Simulation summary

B3PW91 run on AlN in F-43m finished: calculated VBM–CBM gap = 5.02 eV [lab value: band gap = 5.34 eV (zincblende)]
PBE+U run on Mg₃MnGe₂O₈ in P2₁/c, no. 14 finished: net magnetic moment μ = 0.36 μB per atom
PBEsol run on Ba₃Si₆N₂O₁₂ in P3̄, no. 147, uniaxial [11̄00] strain of +1% finished: E_strain = 0.455 meV atom⁻¹, axial stress under uniaxial loading (tensile positive) = 1.252 GPa
PBEsol run on NbO in Pm3̄m, no. 221 finished: incompressibility = 264 GPa
PW91 run on W2ZrN3 in P3m1 finished: electronic density of states near the Fermi level (within about 0.4 eV) = 0.505 states/eV per atom
PBE run on Al5As3Sb2 in Imm2, on the lattice of Ga5As3Sb2 finished: calculated VBM–CBM gap = 0.85 eV
PBEsol run on Hf₂Ti₂CN₃ in R3m, no. 160 finished: heat of formation = -1.71 eV/atom
MACE-MPA-0 (machine-learned potential) run on Zr2PtZn in P4mm finished: G_Hill = 38.84 GPa, Young's modulus E in the Hill approximation = 105.7 GPa, C11 = 164.6 GPa, C12 = 105.7 GPa, C13 = 112.9 GPa, C33 = 142.5 GPa
r2SCANh run on Ba₂MgBr₆ in P3̄m1, no. 164 finished: calculated VBM–CBM gap = 3.92 eV
PBE run on MgZnAsCl, nanosheet, under an in-plane biaxial strain of -0.5% (remark: doubtful) finished: E_vac − E_CBM = 3.92 eV
r2SCAN run on cubic Cs₃Sb, uniaxial [110] strain of -3% finished: V/N = 48.8 Å^3/atom
MACE-MPA-0+D3(BJ) (machine-learned potential) run on YInO3 in R32 finished: lowest ω_opt(Γ) (< 0 if imaginary) = 127.4 cm^-1
PBEsol run on YScTi₂O₆ in P2₁/c, no. 14 finished: net magnetic moment μ = 0.20 μB per atom
vdW-DF-cx run on Nb₂WCN₂ in Amm2, no. 38 finished: electronic density of states near the Fermi level (within about 0.4 eV) = 0.132 states/eV per atom
LAK run on HfZrTiN₃ in P3m1, no. 156 finished: electronic density of states near the Fermi level (within about 0.2 eV) = 0.344 states/eV per atom
PBE run on NbTaC₂ in P4/mmm, no. 123 finished: electronic density of states near the Fermi level (within about 0.2 eV) = 0.338 states/eV per atom, mean Fermi speed = 8.484 10⁵ m/s
r2SCAN+rVV10 run on V₂S₃Se in P6̄m2, no. 187, (0001) biaxial strain, ε = -1.5% finished: calculated VBM–CBM gap = 0.00 eV
MS2 run on WReS₂Se₂, nanosheet (remark: doubtful) finished: workfunction = 4.29 eV
r2SCAN run on Sc₂InN₃ in P3̄m1, no. 164, (101̄0) biaxial strain, ε = +2% finished: lattice parameter c = 15.96 Å, mass per unit volume = 5.623 g/cm3, average nearest-neighbor distance ⟨dNN⟩ = 2.255 Å, minimum first-shell distance around N = 2.238 Å, distance from N to its farthest first-shell neighbor = 2.359 Å, out-of-plane strain ε⊥ for the (101̄0) orientation = -1.024 %
LDA run on Ti₂N₂ClBr, nanosheet, in the Zr₂N₂ClBr lattice finished: calculated VBM–CBM gap = 1.09 eV
PBE+rVV10L run on α-MnTe in P63/mmc, -3% biaxial strain in the (0001) plane, other dimensions held (remark: doubtful) finished: electronic density of states near the Fermi level (within about 0.2 eV) = 0.259 states/eV per atom
PBEsol run on RuIrGeSi in P4mm, no. 99 finished: electronic density of states near the Fermi level (within about 0.2 eV) = 0.469 states/eV per atom, mean Fermi speed = 5.010 10⁵ m/s, G_Hill = 61.87 GPa, Young's modulus E in the Hill approximation = 171.0 GPa, C11 = 412.2 GPa, C12 = 129.6 GPa
PBEsol run on L11 NiCu in R-3m, +3% uniaxial strain along [0001], other dimensions held finished: calculated VBM–CBM gap = 0.00 eV
revTPSS run on Pd₅NiGe₃ in Amm2, no. 38, uniaxial [010] strain of +2.4% finished: electronic density of states near the Fermi level (within about 0.2 eV) = 0.233 states/eV per atom